First-principles data

Compound & Symmetry & Case & Method & Remark & Result \\
\hline
SrAgP & P-6m2 & - & r2SCAN & - & density of electronic states g(E) within roughly 0.2 eV on either side of the Fermi level 0.128 states/eV per atom \\
PtAg3 & Pm-3m & at 4 GPa & vdW-DF2 & doubtful & density of electronic states g(E) within roughly 0.2 eV on either side of the Fermi level 0.270 states/eV per atom \\
Rh2ZnIn & P4/mmm, no. 123 & -1% isotropic strain within the (110) plane & LDA & - & density of electronic states g(E) within roughly 0.2 eV on either side of the Fermi level 0.326 states/eV per atom; mean Fermi speed 5.996 10⁵ m/s \\
Nb5Al & Cmmm, no. 65 & - & r2SCAN+D3(BJ)-ATM & - & density of electronic states g(E) within roughly 0.2 eV on either side of the Fermi level 0.845 states/eV per atom \\
Pt3Cd & Pm-3m & - & AM05 & - & density of electronic states g(E) within roughly 0.2 eV on either side of the Fermi level 0.962 states/eV per atom \\
CaPdAu & Imma, no. 74 & - & rev-vdW-DF2 & - & density of electronic states g(E) within roughly 0.2 eV on either side of the Fermi level 0.322 states/eV per atom \\
AuSn2In & I4/mmm, no. 139 & - & PBEsol & - & density of electronic states g(E) within roughly 0.2 eV on either side of the Fermi level 0.399 states/eV per atom; direction-averaged Drude plasma frequency 8.372 eV; ħω_p,ab 8.241 eV; Drude ħω_p (c-axis component) 8.629 eV; product of resistivity and electron mean free path, averaged over directions 9.196 10⁻¹⁶ Ω m²; (ρλ)_ab 9.385 10⁻¹⁶ Ω m² \\
FeB-type TiSi & Pnma, no. 62 & - & HSE06 & - & density of electronic states g(E) within roughly 0.2 eV on either side of the Fermi level 0.198 states/eV per atom \\
Zr4SeS & P-6m2, no. 187 & - & HSE06 & doubtful: the average over energy may be far from the value at the Fermi level itself, and can even change the other way & density of electronic states g(E) within roughly 0.2 eV on either side of the Fermi level 0.388 states/eV per atom \\
YSc2In3 & P4/mmm, no. 123 & - & PBEsol & - & density of electronic states g(E) within roughly 0.2 eV on either side of the Fermi level 0.571 states/eV per atom; VRH shear modulus G 24.07 GPa; Young's modulus E in the Hill approximation 64.75 GPa; elastic tensor component C11 75.19 GPa; elastic tensor component C12 68.47 GPa; elastic tensor component C13 64.16 GPa \\
In2AsN & P4/mmm, no. 123 & at a pressure of 6 GPa & r2SCAN & - & density of electronic states g(E) within roughly 0.2 eV on either side of the Fermi level 0.374 states/eV per atom; mean Fermi speed 5.329 10⁵ m/s \\
WC-type NbN & P-6m2, no. 187 & [11-20]–[0001] shear strain: +3.6% & SOGGA & - & density of electronic states g(E) within roughly 0.2 eV on either side of the Fermi level 0.128 states/eV per atom; strain-induced change in total energy 10.32 meV/atom; σ_shear 8.664 GPa \\
T′-La2CuO4 & I4/mmm & +1% biaxial strain in the (001) plane & PBEsol & - & density of electronic states g(E) within roughly 0.2 eV on either side of the Fermi level 0.150 states/eV per atom; strain-induced change in total energy 2.833 meV/atom; mean in-plane stress (negative in compression) 3.196 GPa \\
V2W2CN3 & Pmm2 & - & rVV10 & - & density of electronic states g(E) within roughly 0.2 eV on either side of the Fermi level 0.302 states/eV per atom \\
Ti2TaAu & Ama2, no. 40 & - & HSE06 & doubtful: the average over energy may be far from the value at the Fermi level itself, and can even change the other way & density of electronic states g(E) within roughly 0.2 eV on either side of the Fermi level 0.510 states/eV per atom \\
In3AlN3Sb & Cm, no. 8 & - & LDA & - & density of electronic states g(E) within roughly 0.2 eV on either side of the Fermi level 0.055 states/eV per atom \\
ScTaAg8 & P4/m, no. 83 & - & HSE06 & - & density of electronic states g(E) within roughly 0.2 eV on either side of the Fermi level 0.265 states/eV per atom; VRH shear modulus G 41.21 GPa; Young's modulus E in the Hill approximation 109.7 GPa; elastic tensor component C11 145.6 GPa; elastic tensor component C12 75.24 GPa; elastic tensor component C13 99.60 GPa \\
Ti4TaC4 & I4/m, no. 87 & - & r2SCAN & - & density of electronic states g(E) within roughly 0.2 eV on either side of the Fermi level 0.395 states/eV per atom \\
CrRu2Zn & Fm-3m, no. 225 & at a pressure of 10 GPa & r2SCAN & - & density of electronic states g(E) within roughly 0.2 eV on either side of the Fermi level 0.538 states/eV per atom; mean Fermi speed 3.136 10⁵ m/s \\
ZrHfS3Te & P3m1, no. 156 & - & rSCAN & - & density of electronic states g(E) within roughly 0.2 eV on either side of the Fermi level 0.225 states/eV per atom \\
ScNiGe & P63mc, no. 186 & - & r2SCAN & - & density of electronic states g(E) within roughly 0.2 eV on either side of the Fermi level 0.613 states/eV per atom; direction-averaged Drude plasma frequency 4.386 eV; ħω_p,ab 4.184 eV; Drude ħω_p (c-axis component) 4.765 eV; product of resistivity and electron mean free path, averaged over directions 10.84 10⁻¹⁶ Ω m²; (ρλ)_ab 13.04 10⁻¹⁶ Ω m² \\
In2PSb & C2/m & - & SOGGA11 & - & density of electronic states g(E) within roughly 0.2 eV on either side of the Fermi level 0.453 states/eV per atom; mean Fermi speed 7.990 10⁵ m/s \\
SnGe3 & I-42d, no. 122 & - & LDA & - & density of electronic states g(E) within roughly 0.2 eV on either side of the Fermi level 0.025 states/eV per atom \\
Mg3AgGa2Al3 & P-62m & - & WC & - & density of electronic states g(E) within roughly 0.2 eV on either side of the Fermi level 0.345 states/eV per atom \\